Calculated properties

Within PET-MAD-S 1.6 (machine-learned potential), the (110) surface of Au4Cu [I4/mmm] (8.1 Å film) is found to have a surface energy per unit area of 1.16 J/m^2. As measured, Cu0.2Au0.8 (alloy) has a mean surface energy of 1.14 J/m² (1123 K).
The (101) surface of La5In3 [I4/mcm] (13.8 Å film) was studied in r²SCAN, where its surface energy per unit area equals 0.83 J/m^2.
The (100) surface of Cd3Zn2S5 [C2] (8.9 Å film) was studied in r²SCAN+D4 (remark: doubtful: it includes the strain energy of another functional's geometry), where its surface energy per unit area equals 1.00 J/m^2.
Within LDA, the In3Ga2As2Sb3(11-20) surface [R3m] (6.6 Å film) (remark: doubtful: it includes the strain energy of another functional's geometry) is found to have a surface energy per unit area of 0.60 J/m^2.